[HSE] HfTi6SiC4 (P-6m2, no. 187), neutral missing titanium atom (site 3 of 3), 48-atom host supercell, chemical potentials taken from the elemental phases (remark: doubtful: it includes the strain energy of another functional's geometry): formation energy = 8.0 eV
[GGA-PBEsol] Y4SiAs2Se (I-4m2), (100) surface, 11.5 Å film: surface energy = 0.8 J/m²